Computed values

Q: What does r²SCAN+rVV10 give for the reaction Si-O + CH3OH → Si-OCH3 + H-O of one molecule with one Si-O bond in Zn2SiO4 in non-crystalline form (attack at Si with 4 O nearest neighbors, breaking a typical 1.65 Å bond to O, which has 1 Si and 2 Zn neighbors and bond angles of 90° and 161° with that bond) (remark: this method missed its lab check on reaction energies; a learned potential made the glass; other bonds change too; the search is unsure in glasses with a metal; the attacked bond doesn't fully break; includes a lasting rearrangement of the glass)?
A: The Gibbs free energy of reaction at 25 °C with each gas at 1 bar is 2.54 eV, the Gibbs free energy of reaction at 400 °C with each gas at 1 bar is 3.33 eV and the Gibbs free energy of reaction at 900 °C with each gas at 1 bar is 4.36 eV.

Task: estimate the r²SCAN+rVV10 result for the reaction Al-O + HCl → Al-Cl + H-O of one molecule with one Al-O bond in Al2SiO5 in non-crystalline form (local geometry of one bond selected for a low transition state: length 1.92 Å, Al–O–Al angles involving it 124° and 127°, 5 O nearest neighbours at the attacked Al, 3 Al at the leaving O) (remark: this method missed its lab check on reaction energies; a learned potential made the glass; the search is unsure in glasses with a metal).
Answer: Gibbs free energy of reaction at 25 °C with each gas at 1 bar -0.39 eV, Gibbs free energy of reaction at 400 °C with each gas at 1 bar 0.21 eV and Gibbs free energy of reaction at 900 °C with each gas at 1 bar 0.99 eV